Relaxed structures from a DFT study of interstitial Na at the threading screw (c-type) dislocation in AlN (P63mc)

They can include metastable forms and reference structures, such as a clean host or a free molecule. Learned potentials proposed many of the starting structures, and made any amorphous part.

The defect in the dipole's cell (Al336N336Na, charge +2, net moment 1 μB), relaxed in r2SCAN:
673
Lattice="17.0646 -18.8737 2.4891 20.2065 18.8737 -2.4891 0 0 9.9566" pbc="T T T"
N 26.648 11.687 -1.421
N 17.383 11.669 -1.331
N 15.852 14.322 -1.325
N 20.463 11.693 -1.208
N 23.554 11.702 -1.239
N 18.917 14.406 -1.113
N 22.014 14.406 -1.06
Al 14.228 9.885 -1.014
Al 26.673 9.896 -0.874
Al 15.795 7.221 -0.814
Al 17.352 9.878 -0.762
Al 15.804 12.53 -0.828
N 20.458 17.109 -0.819
Al 25.085 7.245 -0.732
Al 20.45 9.892 -0.65
Al 23.553 9.908 -0.687
Al 25.123 12.586 -0.68
Al 18.892 7.191 -0.636
Al 21.993 7.203 -0.606
Al 18.905 12.584 -0.63
Al 22.011 12.591 -0.579
Al 17.333 4.505 -0.541
Al 23.531 4.52 -0.478
Al 17.352 15.273 -0.538
Al 20.43 4.505 -0.442
Al 20.464 15.28 -0.406
Al 18.866 1.812 -0.206
Al 21.934 1.813 -0.177
Al 27.502 2.335 -0.23
N 31.262 1.838 -0.119
N 4.922 4.513 -0.115
Al 1.819 0.886 0.069
Al 4.91 0.886 0.078
Al 35.987 0.879 0.101
N 7.985 4.622 0.095
Al 14.107 -0.921 0.206
Al 23.469 -0.899 0.183
Al 7.947 0.929 0.246
Al 32.817 0.909 0.198
N 9.338 2.082 0.176
N 32.838 4.515 0.172
N 27.905 -2.069 0.272
Al 26.507 -0.939 0.423
N 9.601 7.215 0.41
Al 15.762 -3.58 0.503
Al 6.462 3.599 0.475
N 11.068 -4.503 0.598
Al 25.05 -3.605 0.586
N 11.161 4.511 0.592
N 11.156 9.902 0.561
N 29.749 -4.476 0.715
Al 29.653 -1.582 0.705
Al 11.063 1.501 0.677
N 29.709 4.488 0.687
Al 12.664 -3.528 0.826
Al 31.343 3.52 0.841
Al 7.982 6.353 0.811
N 12.709 7.209 0.769
Al 26.593 -6.35 0.929
Al 9.45 3.777 0.884
N 28.192 7.181 0.886
N 14.258 9.899 0.888
N 7.983 -4.483 1.05
Al 28.039 -3.76 1.037
N 31.465 -1.956 1.034
N 12.871 1.965 1.041
N 26.637 9.873 1.026
N 26.645 4.457 1.139
N 14.278 4.555 1.106
N 15.815 7.21 1.086
N 17.365 9.891 1.137
N 15.817 12.581 1.067
Al 11.136 -6.281 1.177
N 9.57 -1.732 1.215
Al 11.117 6.306 1.175
N 25.082 7.186 1.163
N 20.451 9.894 1.25
N 23.542 9.896 1.213
N 25.096 12.595 1.222
Al 9.582 -8.979 1.317
Al 29.734 -6.302 1.291
N 4.908 -4.473 1.338
Al 29.802 6.291 1.275
N 18.899 7.18 1.264
N 21.991 7.186 1.294
Al 12.672 8.996 1.33
N 18.911 12.604 1.27
N 22.003 12.602 1.32
N 28.058 1.849 1.432
N 17.339 4.473 1.358
N 23.534 4.483 1.419
N 17.369 15.311 1.359
Al 8.023 -6.292 1.547
Al 9.57 -3.611 1.504
N 6.437 -1.772 1.519
N 20.434 4.474 1.459
Al 28.228 8.99 1.468
Al 14.228 11.68 1.484
N 20.463 15.304 1.492
Al 31.345 -3.675 1.6
N 34.396 -1.742 1.595
N 15.758 1.748 1.593
N 25.009 1.782 1.646
Al 12.699 3.682 1.565
Al 14.232 6.343 1.585
Al 15.787 9.001 1.629
N 3.359 -1.767 1.654
N 18.862 1.77 1.694
N 21.956 1.775 1.723
Al 28.266 3.738 1.749
Al 26.662 6.326 1.66
Al 25.105 8.998 1.726
Al 17.355 11.673 1.748
Al 26.658 11.657 1.662
Al 15.817 14.344 1.73
Al 17.328 6.295 1.825
Al 18.895 8.985 1.806
Al 21.999 8.995 1.842
Al 23.559 11.69 1.84
Al 6.476 -3.604 1.908
Al 15.761 3.605 1.927
Al 20.435 6.296 1.93
Al 23.541 6.308 1.887
Al 20.454 11.686 1.869
N 17.294 -0.93 2.008
N 20.414 -0.922 2.016
N 1.811 0.927 1.969
N 4.911 0.933 1.983
N 35.966 0.933 1.994
Al 25.077 3.623 2.023
Al 18.908 14.377 1.964
Al 22.015 14.38 2.017
Al 3.367 -3.596 2.064
N 14.087 -0.977 2.126
N 23.515 -0.925 2.086
N 7.953 0.943 2.11
N 32.762 0.988 2.125
Al 18.867 3.602 2.097
Al 21.972 3.607 2.128
Al 7.893 -0.884 2.216
Al 32.778 -0.933 2.19
Al 10.677 -0.716 2.202
Al 29.263 0.761 2.219
Al 14.122 0.946 2.199
N 18.877 -14.371 2.315
N 18.868 -3.61 2.28
N 21.982 -3.61 2.316
Al 4.905 -0.907 2.324
N 26.563 -0.899 2.285
Al 35.97 -0.905 2.34
Al 20.469 17.068 2.255
N 15.754 -14.37 2.395
N 15.749 -3.618 2.398
Al 1.813 -0.906 2.357
N 29.54 -0.942 2.399
Al 17.295 0.909 2.355
Al 20.396 0.909 2.405
Al 23.47 0.909 2.431
Al 26.455 0.918 2.41
N 10.981 1.001 2.441
N 6.479 3.625 2.381
N 17.321 -11.685 2.502
N 20.432 -11.674 2.481
N 18.877 -8.987 2.522
N 17.319 -6.298 2.499
N 20.43 -6.293 2.457
N 25.097 -3.605 2.491
N 23.528 -11.639 2.609
N 15.77 -9 2.627
N 21.985 -8.972 2.564
N 23.547 -6.293 2.568
N 14.206 -11.674 2.675
N 14.208 -6.34 2.691
N 12.637 -3.683 2.731
Al 15.731 -1.769 2.738
Al 18.852 -1.784 2.689
Al 21.953 -1.788 2.729
Al 3.368 1.786 2.659
Al 34.434 1.782 2.737
N 9.555 3.701 2.742
N 31.298 3.709 2.745
N 8.028 6.332 2.711
Al 20.432 -15.291 2.842
N 25.104 -8.983 2.754
N 26.654 -6.298 2.83
Al 6.444 1.789 2.767
Al 17.331 -15.29 2.851
N 12.644 -8.993 2.879
Al 20.418 -4.481 2.939
N 28.182 -3.622 2.922
Al 25.047 -1.785 2.888
Al 14.229 -15.288 3.003
Al 18.884 -12.594 3.022
N 11.08 -11.679 2.984
Al 17.321 -4.48 2.979
Al 23.52 -4.484 3.044
Al 9.495 1.855 3.041
Al 4.916 4.489 2.96
Al 15.784 -12.59 3.116
Al 21.976 -12.584 3.078
Al 17.338 -9.896 3.14
Al 20.43 -9.886 3.111
Al 18.879 -7.185 3.08
Al 21.973 -7.177 3.119
N 11.086 -6.304 3.077
N 11.159 6.283 3.075
Al 23.516 -9.867 3.235
N 9.536 -8.993 3.215
Al 15.791 -7.203 3.195
N 29.78 -6.269 3.19
Al 14.24 -4.539 3.18
Al 28.188 -1.785 3.225
Al 7.98 4.527 3.227
Al 32.914 4.552 3.215
N 29.743 6.301 3.18
N 12.71 8.977 3.23
Al 14.237 -9.885 3.316
Al 25.07 -7.192 3.308
Al 12.724 -1.96 3.321
Al 31.448 1.976 3.265
Al 12.684 -12.576 3.358
N 7.96 -6.331 3.447
Al 26.596 -4.505 3.353
N 9.427 -3.724 3.374
N 28.194 8.986 3.367
N 14.27 11.672 3.382
Al 26.633 -9.875 3.489
Al 12.682 -7.199 3.474
N 31.345 -3.55 3.509
N 12.667 3.522 3.462
N 14.249 6.273 3.479
Al 9.566 7.195 3.481
N 15.811 8.975 3.527
Al 11.131 -9.888 3.617
Al 28.187 -7.185 3.61
N 28.092 3.761 3.58
N 26.607 6.329 3.553
N 25.083 8.997 3.623
Al 11.123 9.884 3.641
N 17.384 11.665 3.643
N 26.639 11.669 3.563
N 15.87 14.344 3.614
Al 11.102 -4.512 3.663
Al 11.073 4.499 3.69
N 17.348 6.267 3.724
N 18.912 8.97 3.705
N 22 8.984 3.742
N 23.554 11.7 3.74
Al 9.571 -7.204 3.834
Al 29.732 -4.497 3.789
N 6.434 -3.575 3.818
N 10.967 -1.371 3.8
N 29.645 1.434 3.778
N 15.783 3.562 3.817
Al 29.802 4.542 3.791
N 20.446 6.272 3.829
N 23.533 6.28 3.785
N 20.465 11.689 3.769
N 25.074 3.589 3.923
Al 12.661 7.189 3.859
N 18.927 14.394 3.865
N 22.02 14.404 3.918
N 3.348 -3.571 3.964
N 18.883 3.573 3.994
N 21.982 3.575 4.025
Al 28.226 7.211 3.956
Al 14.228 9.874 3.969
N 7.912 -0.865 4.063
N 32.848 -0.842 4.122
N 14.114 0.864 4.112
Al 26.665 9.884 4.11
Al 15.812 12.539 4.139
Al 7.973 -4.591 4.166
Al 9.292 -2.055 4.2
N 4.892 -0.874 4.223
N 35.983 -0.87 4.235
N 17.301 0.876 4.247
Al 14.19 4.484 4.159
Al 15.773 7.186 4.164
Al 25.082 7.231 4.244
Al 17.346 9.869 4.215
N 20.481 17.105 4.156
N 1.809 -0.876 4.255
N 20.42 0.881 4.301
N 23.521 0.884 4.327
N 26.576 0.922 4.264
Al 12.433 1.759 4.263
Al 27.991 2.062 4.349
Al 26.599 4.614 4.294
Al 18.881 7.185 4.341
Al 20.447 9.888 4.328
Al 23.551 9.904 4.291
Al 25.123 12.587 4.299
Al 4.91 -4.499 4.417
Al 31.384 -1.903 4.394
Al 17.304 4.492 4.434
Al 21.986 7.201 4.374
Al 18.908 12.575 4.35
Al 22.012 12.589 4.399
Al 17.369 15.259 4.446
Al 20.42 4.5 4.537
Al 23.525 4.515 4.497
N 15.803 -1.824 4.633
N 18.894 -1.809 4.587
N 22.015 -1.806 4.628
Al 34.423 -1.807 4.635
N 3.4 1.814 4.559
Al 15.693 1.801 4.612
N 34.518 1.841 4.625
Al 20.473 15.276 4.571
N 20.434 -15.258 4.742
Al 3.361 -1.805 4.739
Al 6.442 -1.805 4.656
N 6.533 1.813 4.668
N 17.321 -15.256 4.75
N 20.445 -4.494 4.839
N 25.183 -1.796 4.792
Al 18.845 1.808 4.764
Al 21.955 1.814 4.804
Al 25.045 1.836 4.779
N 14.203 -15.245 4.898
N 18.884 -12.574 4.922
N 17.333 -4.505 4.877
N 23.574 -4.489 4.948
N 9.719 1.858 4.899
N 4.95 4.503 4.862
N 15.768 -12.568 5.015
N 21.992 -12.565 4.978
N 17.334 -9.892 5.039
N 20.441 -9.878 5.012
N 18.887 -7.191 4.98
N 22 -7.18 5.019
Al 1.849 0.888 5.047
N 23.547 -9.868 5.133
N 15.791 -7.224 5.092
N 14.267 -4.615 5.075
Al 17.34 -0.883 5.08
Al 20.435 -0.885 5.093
Al 4.953 0.884 5.068
Al 36.047 0.887 5.07
N 31.693 2.143 5.077
N 8.066 4.518 5.117
N 32.941 4.649 5.112
Al 17.335 -17.086 5.152
N 12.66 -12.525 5.247
N 14.215 -9.871 5.214
N 25.114 -7.19 5.204
N 26.692 -4.495 5.24
N 12.911 -2.077 5.155
N 28.472 -1.741 5.211
Al 14.3 -0.925 5.231
Al 23.556 -0.885 5.159
Al 8.143 0.924 5.174
Al 33.038 0.94 5.209
Al 18.887 -14.39 5.393
N 26.67 -9.881 5.387
N 12.651 -7.205 5.376
Al 18.885 -3.579 5.359
Al 21.988 -3.582 5.394
Al 26.75 -0.896 5.353
N 9.614 7.198 5.378
Al 15.79 -14.386 5.476
N 11.094 -9.885 5.516
N 28.235 -7.195 5.509
Al 20.434 -6.277 5.536
Al 15.789 -3.595 5.464
Al 30.046 1.497 5.523
Al 6.487 3.582 5.47
N 11.157 9.883 5.54
Al 17.343 -11.692 5.581
Al 20.433 -11.685 5.559
Al 18.888 -8.984 5.599
Al 21.979 -8.974 5.645
Al 17.341 -6.285 5.573
Al 23.536 -6.28 5.649
N 11.089 -4.505 5.563
Al 25.096 -3.582 5.588
N 11.182 4.504 5.583
Al 14.249 -11.664 5.749
Al 23.517 -11.668 5.696
Al 15.803 -8.998 5.707
N 9.54 -7.201 5.734
N 29.824 -4.516 5.681
Al 11.182 -1.5 5.653
N 29.766 4.505 5.675
Al 25.081 -8.987 5.831
Al 14.271 -6.347 5.784
Al 9.586 3.528 5.806
Al 8.022 6.294 5.782
N 12.706 7.192 5.755
Al 26.639 -6.3 5.902
Al 12.799 -3.772 5.861
Al 28.222 -3.586 5.938
Al 31.502 3.799 5.897
N 28.195 7.202 5.857
N 14.262 9.879 5.867
Al 12.686 -8.989 5.957
N 9.375 -1.961 6.012
N 14.265 4.484 6.041
N 26.647 9.898 6.009
N 15.847 12.536 6.037
Al 11.141 -11.667 6.07
Al 11.133 -6.3 6.141
N 7.969 -4.551 6.07
N 15.809 7.186 6.059
N 25.08 7.208 6.142
N 17.371 9.87 6.113
N 12.678 1.733 6.207
N 28.219 1.868 6.227
N 26.628 4.529 6.191
Al 11.115 6.283 6.165
N 18.902 7.174 6.241
N 20.455 9.891 6.229
N 23.544 9.905 6.19
N 25.108 12.608 6.198
Al 9.58 -8.986 6.292
Al 29.742 -6.308 6.283
N 4.908 -4.469 6.316
N 31.418 -1.866 6.251
N 17.34 4.475 6.337
Al 29.796 6.315 6.258
N 21.995 7.184 6.275
Al 12.674 8.982 6.308
N 18.919 12.595 6.251
N 22.01 12.605 6.299
N 20.442 4.473 6.438
N 23.545 4.473 6.402
Al 28.235 9.007 6.444
N 17.38 15.296 6.352
Al 8.015 -6.336 6.55
Al 9.547 -3.679 6.534
N 34.465 -1.777 6.533
N 15.809 1.775 6.515
Al 12.677 3.614 6.494
Al 14.227 6.296 6.538
Al 14.241 11.662 6.452
N 20.474 15.303 6.47
Al 31.352 -3.719 6.59
N 3.378 -1.765 6.64
N 6.486 -1.744 6.552
Al 28.227 3.676 6.638
Al 26.663 6.361 6.638
Al 15.788 8.983 6.602
Al 26.682 11.694 6.641
N 18.885 1.773 6.664
N 21.988 1.774 6.7
N 25.121 1.762 6.674
Al 25.109 9.016 6.702
Al 17.369 11.648 6.726
Al 15.852 14.279 6.73
Al 29.891 -1.058 6.799
Al 17.33 6.293 6.803
Al 18.901 8.977 6.784
Al 22.005 8.996 6.819
Al 20.463 11.684 6.848
Al 23.57 11.698 6.817
Al 6.482 -3.6 6.888
N 1.842 0.926 6.948
Al 15.768 3.608 6.904
Al 20.44 6.294 6.907
Al 23.55 6.307 6.859
Al 18.921 14.373 6.943
N 17.365 -17.053 7.05
Al 3.373 -3.595 7.047
N 17.341 -0.929 6.985
N 20.445 -0.922 6.992
N 4.958 0.934 6.962
N 36.023 0.929 6.974
Al 25.104 3.618 6.995
Al 22.027 14.383 6.995
N 14.296 -0.941 7.096
N 23.565 -0.929 7.051
N 30.295 0.711 7.077
N 33.012 0.933 7.067
N 8.164 0.981 7.093
Al 18.875 3.603 7.07
Al 21.983 3.605 7.104
Al 8.118 -0.942 7.163
Al 32.972 -0.903 7.2
Al 11.568 0.712 7.186
Al 14.351 0.886 7.205
Al 20.483 17.068 7.237
N 18.897 -14.369 7.294
N 18.885 -3.61 7.258
N 21.997 -3.61 7.292
Al 1.833 -0.906 7.337
Al 4.943 -0.905 7.308
N 26.754 -0.949 7.262
Al 36.008 -0.911 7.322
Al 17.335 0.911 7.327
Al 26.711 0.949 7.326
N 15.79 -14.354 7.375
N 20.439 -6.295 7.435
N 15.774 -3.62 7.369
N 11.265 -1.006 7.421
Al 20.42 0.91 7.377
Al 23.521 0.905 7.38
N 6.501 3.622 7.365
N 17.336 -11.677 7.48
N 20.445 -11.679 7.46
N 18.886 -8.987 7.5
N 21.994 -8.983 7.544
N 17.33 -6.299 7.474
N 23.552 -6.297 7.547
N 25.112 -3.609 7.481
N 23.552 -11.674 7.592
N 14.237 -11.63 7.649
N 15.782 -8.985 7.607
Al 3.396 1.786 7.635
N 25.105 -9.001 7.727
N 14.226 -6.325 7.684
N 12.695 -3.699 7.719
Al 18.881 -1.783 7.669
Al 21.979 -1.787 7.7
Al 6.518 1.771 7.702
N 9.614 3.684 7.71
N 8.04 6.341 7.673
Al 17.354 -15.287 7.83
Al 20.451 -15.292 7.82
N 26.652 -6.344 7.791
N 28.205 -3.72 7.821
Al 15.803 -1.786 7.76
Al 25.09 -1.771 7.832
Al 34.516 1.789 7.758
N 31.336 3.664 7.751
N 12.65 -8.98 7.858
Al 20.428 -4.483 7.917
Al 4.927 4.481 7.942
Al 14.265 -15.264 7.963
Al 18.894 -12.592 8.001
N 11.093 -11.66 7.975
N 11.091 -6.278 8.042
Al 17.336 -4.484 7.954
Al 23.524 -4.485 8.026
Al 12.754 -1.853 8.024
Al 31.531 1.826 7.968
Al 15.799 -12.576 8.091
Al 21.988 -12.594 8.059
Al 17.345 -9.891 8.12
Al 20.435 -9.889 8.09
Al 18.886 -7.186 8.058
Al 21.977 -7.184 8.097
N 11.163 6.304 8.066
Al 23.525 -9.891 8.21
N 9.541 -8.97 8.192
Al 15.803 -7.195 8.182
N 29.779 -6.307 8.185
Al 14.27 -4.522 8.207
Al 8.009 4.54 8.156
Al 32.928 4.52 8.245
N 29.735 6.265 8.157
N 12.711 8.99 8.208
Al 12.731 -12.504 8.347
Al 14.25 -9.859 8.298
Al 25.067 -7.214 8.28
Al 26.6 -4.562 8.281
Al 9.524 1.962 8.299
N 28.202 8.989 8.344
Al 12.686 -7.186 8.448
N 8 -6.271 8.444
N 9.581 -3.522 8.431
Al 28.063 -2.01 8.411
N 12.821 3.724 8.363
N 14.288 6.33 8.439
N 14.263 11.682 8.353
Al 26.633 -9.893 8.465
N 31.426 -3.748 8.452
N 28.112 3.605 8.54
N 26.625 6.363 8.53
Al 9.567 7.198 8.464
N 15.819 8.997 8.503
Al 11.132 -9.87 8.598
Al 28.182 -7.207 8.594
Al 11.146 4.515 8.65
N 25.088 9.007 8.6
Al 11.12 9.882 8.619
Al 11.175 -4.495 8.662
N 29.816 -1.393 8.672
N 17.36 6.279 8.705
N 18.916 8.974 8.685
N 22.004 8.986 8.72
Al 9.589 -7.181 8.824
Al 29.752 -4.527 8.762
N 6.465 -3.559 8.778
N 11.281 1.367 8.784
N 15.813 3.576 8.814
Al 29.803 4.486 8.76
N 20.453 6.274 8.807
N 23.546 6.28 8.76
Al 12.678 7.206 8.825
N 3.366 -3.569 8.945
N 25.098 3.576 8.906
Al 28.245 7.219 8.944
N 18.899 3.575 8.97
N 21.992 3.575 9.005
Al 8.055 -4.48 9.124
N 8.13 -0.862 9.076
N 32.952 -0.865 9.054
Na 29.377 0.773 9.116
N 14.335 0.864 9.053
Al 31.53 -2.018 9.151
Al 9.806 -1.755 9.226
N 1.826 -0.877 9.235
N 4.945 -0.873 9.2
N 35.998 -0.878 9.222
N 17.349 0.876 9.226
N 26.569 0.893 9.236
Al 12.954 2.054 9.185
Al 14.272 4.594 9.159
Al 26.608 4.664 9.202
N 20.415 0.877 9.275
N 23.461 0.853 9.275
Al 4.939 -4.486 9.393
N 3.364 1.815 9.533
Al 6.549 -1.797 9.572
N 18.853 -1.811 9.569
N 21.955 -1.82 9.6
Al 34.441 -1.807 9.647
N 6.45 1.829 9.597
N 17.334 -15.257 9.732
N 20.447 -15.258 9.719
Al 3.394 -1.802 9.71
N 15.72 -1.81 9.661
N 25.035 -1.817 9.725
Al 15.797 1.808 9.654
Al 24.947 1.794 9.705
N 34.402 1.81 9.657
N 20.42 -4.5 9.817
N 14.22 -15.251 9.872
N 18.884 -12.572 9.901
N 17.303 -4.499 9.856
N 23.53 -4.507 9.925
N 12.54 -1.859 9.881
N 15.769 -12.565 9.992
N 21.995 -12.573 9.958
N 17.325 -9.884 10.019
N 20.435 -9.881 9.99
N 18.873 -7.19 9.959
N 21.984 -7.188 9.996
Al 17.366 -17.086 10.135
N 23.538 -9.878 10.108
N 15.764 -7.197 10.079
N 14.186 -4.517 10.097
Al 17.294 -0.881 10.07
Al 20.396 -0.887 10.071
N 12.664 -12.551 10.246
N 14.209 -9.873 10.196
N 25.083 -7.225 10.179
N 26.593 -4.607 10.181
N 12.636 -7.198 10.346
Al 18.862 -3.581 10.337
Al 15.797 -14.381 10.45
Al 18.895 -14.389 10.372
N 26.665 -9.883 10.367
Al 21.958 -3.589 10.373
Al 20.434 -11.687 10.537
N 11.091 -9.891 10.496
N 28.216 -7.2 10.496
Al 20.421 -6.28 10.514
Al 17.341 -11.687 10.559
Al 18.882 -8.983 10.578
Al 21.973 -8.979 10.621
Al 17.327 -6.279 10.556
Al 23.518 -6.292 10.624
Al 14.25 -11.669 10.737
Al 23.521 -11.673 10.666
Al 15.79 -8.984 10.688
N 9.544 -7.192 10.721
Al 25.068 -9.004 10.809
Al 14.228 -6.294 10.757
Al 12.681 -8.983 10.936
Al 11.135 -11.681 11.046
N 17.32 -17.06 12.034
